Rb2TaF2Br4 (No. 12) by r²SCAN+D3(BJ)-ATM → density of electronic states g(E) within roughly 0.2 eV on either side of the Fermi level 0.487 states/eV per atom
Sc6In2N (No. 225), neutral nitrogen vacancy (V_{N}), 36-atom supercell by optPBE-vdW → density of electronic states g(E) within roughly 0.4 eV on either side of the Fermi level 0.999 states/eV per atom
InAlSe2 (No. 9) by DFT (PBEsol) → lowest zone-center optical phonon frequency (negative if imaginary) 36.86 cm^-1
MgCd4Se2Te3 (Cm), neutral Te-on-Cd antisite (site 4 of 4), 30-atom cell by hybrid DFT (HSE06) → average outward relaxation of the first-neighbor shell around the defect 0.164 Å, maximum change in position of a host atom 0.306 Å
Mg4Zn3 (No. 176), (10-11) slab, 7.7 Å thick film by DFT (r2SCAN) → theoretical band gap 0.00 eV
ZnVO3 (No. 2) by PET-OMat-S (machine-learned potential) → VRH shear modulus G 24.17 GPa, modulus of elasticity (Hill average) 64.78 GPa, polycrystalline Poisson's ratio ν (Hill average) 0.340, longitudinal sound speed in the polycrystalline material 5.141 km s⁻¹, polycrystalline shear wave velocity 2.531 km s⁻¹, Debye temperature from elastic wave velocities 347.3 K
Sn3Si13 (No. 6) by DFT (r2SCAN) → a-axis length 6.918 Å, unit-cell parameter b 3.976 Å, unit-cell parameter c 13.13 Å
Si2CGe (Cm), (010) surface, 10.0 Å film by DFT (PBEsol) → theoretical E_g^dir 0.564 eV